- a-InGaZnO4 (low density, 5.53 g/cc), O atom (bonded to 2 In and 2 Zn; 2.58 Å from the defect) at an O vacancy holding two H (charge 0; as two H on metals; the missing O was bonded to 2 In and 2 Zn; nearest metals In at 2.0 Å, Zn at 2.2 Å, In at 2.3 Å, Zn at 2.5 Å and Zn at 3.5 Å): LAK on r2SCAN geometries (remark: such values missed their lab check; a learned potential made the glass) quadrupole coupling C_Q of ¹⁷O 1.79 MHz